[r²SCAN] Ba2PtH6 [#64], at 300 K: Wigner coherence term as a percentage of total κ_L = 6